First-principles data

calcium dichloride (CaCl2) (space group Fm-3m), (311) facet, 10.0-Å-thick slab by HSE06@PBE => ionization potential 9.0 eV
CsRb3WSeO6 (space group P3) by PBE => hole mass (harmonic mean over directions) 1.776 m_e